Formula & System & Functional & Remark & Net Ru growth per cycle (100 °C) [atoms/nm²] & Net Ru growth per cycle (300 °C) [atoms/nm²] & Net Ru growth per cycle (400 °C) [atoms/nm²] \\
\hline
Ru-on-Ru(10-11) thermal ALD with (dmbd)Ru(CO)3 dosed first, O2 second and H2 third & doses: 10 Pa for 2 s then 100 Pa for 10 s then 100 Pa for 10 s, with 5 s purges, dmbd: 2,3-dimethylbutadiene & a mean-field microkinetic model on optB88-vdW//rev-vdW-DF2 (worse than guessing on published processes) & this model missed its lab check; the precursor already loosens a ligand as it lands; the model has no sink for the precursor's carbon, so any that stays limits growth; saturation is unsure, as dense layers rebuild the surface; self-limited growth & 1.5 & 2.8 & 3.5 \\